DFT results

Q: What does r²SCAN give for HfMnN2 (space group #123)?
A: The maximum local magnetic moment is 3.74 μB, the saturation magnetization is 1.12 T, the magnitude of the spin polarization at the Fermi level is 25 % and the energy change from FM to the most stable non-FM ordering is 20 meV per magnetic atom.